Simulation summary

| formula | space group | method | remark | magnetic moment [μB/atom] |
|---|---|---|---|---|
| LuMg3 | #166 | r²SCAN | - | 0.00 |
| Tl3Fe2Br2Cl7 | #8 | r2SCAN+U+rVV10 | - | 0.00 |
| nickel trifluoride | #149 | HSE06 | - | 0.00 |
| PtIn | #198 | PBE | - | 0.00 |
| KCu2P4 | #139 | r²SCAN | - | 0.00 |
| K2Li3AsTe | #166 | r²SCAN | - | 0.00 |
| Ta2Ni3Si | P63/mmc | r²SCAN | - | 0.48 |
| Nb3Ni3B2P | #189 | r²SCAN | - | 0.00 |
| LiOH·3H2O | #9 | r2SCAN+D4 | - | 0.00 |
| KHgP | #194 | r²SCAN | - | 0.00 |
| NaMg2NiH5 | I4/mcm | r²SCAN | - | 0.00 |
| TlCo2F6 | Imma | r2SCAN+U | - | 0.11 |
| LuGaO2 | P63mc | r²SCAN | - | 0.00 |
| BaSmMn2O5 | P4/nmm | HSE06 | 4f moments left out | 0.00 |
| RbTl4S3 | I422 | PBEsol | - | 0.00 |
| EuH3 | Fm-3m | r²SCAN | - | 0.00 |
| BaAgAs | P63/mmc | r2SCAN+rVV10 | - | 0.00 |
| Mn4PdCu | P4/mmm | r²SCAN | - | 0.00 |
| CaSbO2Cl | #11 | r²SCAN | - | 0.00 |
| CsMo2Br6Cl | #141 | r2SCAN+U+rVV10 | - | 0.00 |
| CsAcBr4 | #125 | PBE | - | 0.00 |
| MnFe4F15 | #15 | r2SCAN+U | - | 0.20 |
| BaIr2Ge2 | I4/mmm | r²SCAN | - | 0.00 |
| O3-potassium chromium disulfide | - | r2SCAN+rVV10 | the magnetic order is undecided | 0.75 |
| K5Au4O8F | P4/m | r²SCAN | - | 0.00 |
| BiBrCl2 | #14 | r2SCAN+D4 | - | 0.00 |
| CsSc2InSe4 | R-3m | r2SCAN+rVV10 | - | 0.00 |
| Cs2PbI2Cl2 | I4/mmm | r²SCAN | - | 0.00 |
| TlNiBrCl2 | #140 | r2SCAN+U+rVV10 | - | 0.00 |
| CsUO3Cl | #11 | r²SCAN | - | 0.00 |
| Cs2Cd5Te6 | #115 | r2SCAN+rVV10 | - | 0.00 |
| NiTiO(PO4) | #15 | r2SCAN+U | - | 0.38 |